Calculated properties

| formula | case | theory | remark | ΔE_seg (reference: same defect in bulk WSi2, negative = segregation favored) [eV] |
|---|---|---|---|---|
| diffusion of the W self-interstitial along the (211) twin boundary in C11b WSi2 | - | RPBE | not checked against measurements; the defect's lowest form includes an antisite, and might come apart | -5.53 |
| diffusion of the Si vacancy along the coincidence interface of tetragonal WSi2(110) with Ti-terminated TiN(111) | coincidence-site match of 4:9 surface cells, θ = 0.2°, TiN strain 1.2%, 0.4% | DFT-PBEsol | the same calculation in r2SCAN missed its lab check; an idealized interface | -0.96 |